DFT results

crystal; symmetry; method; remark; B/G; speed of longitudinal sound waves [km s⁻¹]; S-wave velocity VS [km s⁻¹]; Debye-averaged speed of sound [km s⁻¹]; Debye temperature [K]; minimum lattice thermal conductivity κ_min [W m-1 K-1]
V2Co3Si; P63/mmc; r2SCAN; metallic, and in good metals electrons carry most of the heat; 1.55; 6.66; 3.92; 4.34; 571; 1.6
Ag3BiO4; P-43n, #218; r2SCAN; metallic, and in good metals electrons carry most of the heat; 10.8; 3.88; 1.11; 1.27; 155; 0.57
Cu3Pt4Rh; I4/mmm, #139; r2SCAN; metallic, and in good metals electrons carry most of the heat; 2.84; 4.57; 2.23; 2.51; 312; 0.88
C14H14Cu2I2N4; P-1, #2; r2SCAN+rVV10; -; 2.22; 3.23; 1.71; 1.91; 254; 0.73
FeMg2Pd9; P4/mmm, #123; r2SCAN; metallic, and in good metals electrons carry most of the heat; 3.22; 4.70; 2.20; 2.48; 300; 0.84
C7H4S3; C2/c; r2SCAN+rVV10; -; 2.43; 3.40; 1.75; 1.96; 250; 0.70
CoGa2Ir2MnTi2; P-4m2, #115; r2SCAN; metallic, and in good metals electrons carry most of the heat; 2.56; 5.05; 2.56; 2.87; 355; 0.98
Ca2NbO6Sc; P21/c, #14; r2SCAN; -; 1.74; 8.29; 4.73; 5.25; 680; 1.9
Al2Ca5; Ibam, #72; r2SCAN; metallic, and in good metals electrons carry most of the heat; 1.49; 5.37; 3.19; 3.54; 332; 0.65
In2NZr4; I41/amd, #141; r2SCAN; metallic, and in good metals electrons carry most of the heat; 2.16; 5.20; 2.78; 3.11; 343; 0.82
O6Sc2VZn; P1, #1; r2SCAN+U; -; 2.21; 7.31; 3.88; 4.34; 582; 1.7
La2NiAg2; C2/m; r2SCAN; metallic, and in good metals electrons carry most of the heat; 3.54; 3.32; 1.50; 1.70; 173; 0.41
TlCu(CO3)(OH); P63/m, #176; r2SCAN+rVV10; -; 1.82; 3.20; 1.80; 2.01; 256; 0.70
MnNb5W4; P4/mmm, #123; r2SCAN; metallic, and in good metals electrons carry most of the heat; 2.94; 4.82; 2.33; 2.62; 306; 0.81
LaPRh2Sn; P4/nmm, #129; r2SCAN; metallic, and in good metals electrons carry most of the heat; 2.84; 4.91; 2.40; 2.70; 301; 0.76
La4RhSi3; Pmm2; r2SCAN; metallic, and in good metals electrons carry most of the heat; 3.17; 3.88; 1.83; 2.06; 208; 0.48
BaSr2Al; P4mm; r2SCAN; metallic, and in good metals electrons carry most of the heat; 1.37; 3.20; 1.95; 2.15; 179; 0.31
BiGe2Sr2; P4/mbm, #127; r2SCAN+rVV10; metallic, and in good metals electrons carry most of the heat; 1.61; 3.72; 2.17; 2.40; 234; 0.48
SrCaPdZn; R3m; r2SCAN+rVV10; metallic, and in good metals electrons carry most of the heat; 2.64; 3.29; 1.65; 1.85; 177; 0.38
La2FeSi3; Fmmm; r2SCAN; metallic, and in good metals electrons carry most of the heat; 1.36; 5.75; 3.50; 3.87; 412; 0.91
YAuS2; Pnma; r2SCAN; -; 3.49; 3.51; 1.60; 1.80; 186; 0.45
AsCaFZn; P4/nmm, #129; r2SCAN; -; 1.92; 4.84; 2.68; 2.99; 344; 0.85
MgCuSi; P4/nmm; r2SCAN; metallic, and in good metals electrons carry most of the heat; 1.92; 6.13; 3.40; 3.78; 450; 1.1
BiFO; Pbcm, #57; r2SCAN; -; 1.98; 3.32; 1.83; 2.04; 247; 0.65
As3SbSe6; P21/m, #11; r2SCAN+rVV10; -; 2.40; 2.81; 1.46; 1.63; 164; 0.37
Br9TeW; P21/m, #11; r2SCAN+U+rVV10; -; 1.92; 2.05; 1.13; 1.26; 118; 0.24
TeY7; Cmcm, #63; r2SCAN; metallic, and in good metals electrons carry most of the heat; 1.60; 4.15; 2.42; 2.69; 252; 0.50
KNdW2O8; C2/m; r2SCAN; -; 2.27; 4.83; 2.55; 2.85; 352; 0.95
LaPdZn2; Cmcm, #63; r2SCAN; metallic, and in good metals electrons carry most of the heat; 3.89; 3.62; 1.58; 1.79; 197; 0.51
ZrPdIn; P63/mmc; r2SCAN; metallic, and in good metals electrons carry most of the heat; 2.78; 4.53; 2.23; 2.51; 280; 0.70
BiIn2Se4; Imma, #74; r2SCAN+rVV10; metallic, and in good metals electrons carry most of the heat; 5.93; 3.26; 1.21; 1.38; 133; 0.33
Ca13Pd2; P-1; r2SCAN; metallic, and in good metals electrons carry most of the heat; 1.73; 4.00; 2.29; 2.54; 223; 0.42